When orthorhombic YF3 (Pnma) (start: r²SCAN, carriers: electrons) is calculated with G0W0@r²SCAN, with spin-orbit coupling where it matters, at 300 K, the density-of-states mass of the electrons by G0W0 is 0.80 mₑ.